DFT results

r2SCAN+rVV10 predicts that HgLaTlTe$_3$ [Cmcm, #63] has a nearest neighbours (Hg–Te) of 2.82 Å, a nearest neighbours (La–Te) of 3.23 Å and a nearest neighbours (Tl–Te) of 3.48 Å.

r2SCAN+U predicts that CuFeRhO4 [P4122] has a nearest neighbours (Cu–O) of 1.97 Å, a nearest neighbours (Fe–O) of 2.02 Å and a nearest neighbours (Rh–O) of 2.04 Å.